Within DFT (PBEsol), HfSiC2 (R3m) is found to have an energy of formation of -0.01 eV/atom.